Formula & System & Theory & Remark & Ni 2p3/2 BE shift from the substrate signal [eV] \\
\hline
bare NiSi(010), in the setting Pnma, whose b is the shortest axis & Ni atom (bonded to 4 C, and to Si and 2 Ni of the surface) of intact adsorbed Ni(CO)4, coverage 0.89 per nm² & RPBE ΔSCF on r²SCAN+rVV10 geometries & its lab check passed, but had no case like this; the thin slab distorts; the surface is metastable, as it has a lower form; partly dissociated, with a bond stretched by over 18%; at best metastable, as a reacted form is lower; less sure for a transition metal in a compound & 0.36 \\